Within PET-OMat-S (machine-learned potential), monoclinic Pt3NiSiGe3 [Pm, no. 6] is found to have an energy of formation of -0.46 eV/atom.

A 2D form of monoclinic InGa3Se2S2 [Pm, no. 6] (layer count 1) was studied in SevenNet-0+D3(BJ) (machine-learned potential), where its energy of formation equals -0.57 eV/atom.

cubic Al3BSb4 [P-43m, no. 215] was studied in GGA-PBEsol, where its energy of formation equals 0.12 eV/atom.

Experiment gives CrP (Pnma) a formation enthalpy of -106.7 kJ/mol (298 K). hexagonal CrP [P63/mmc, no. 194] was studied in GGA-PBE (remark: doubtful: it includes the strain energy of another functional's geometry), where its energy of formation equals -0.46 eV/atom.

orthorhombic PbSn3O8 [Cmmm, no. 65] was studied in SevenNet-0+D3(BJ) (machine-learned potential), where its energy of formation equals -1.56 eV/atom.

When PbSe (Fm-3m) is measured, the formation enthalpy is -102.9 kJ/mol (298 K). Within DFT-LDA, orthorhombic PbSe [Cmcm, no. 63] (remark: doubtful: it includes the strain energy of another functional's geometry) is found to have an energy of formation of -0.46 eV/atom.

orthorhombic HfTiN2 [Pmmn, no. 59] was studied in r²SCAN+D3(BJ)-ATM, where its energy of formation equals -1.87 eV/atom.

orthorhombic ZnCdIn2Al2O8 [Imm2, no. 44] was studied in GGA-PBE, where its energy of formation equals -1.95 eV/atom.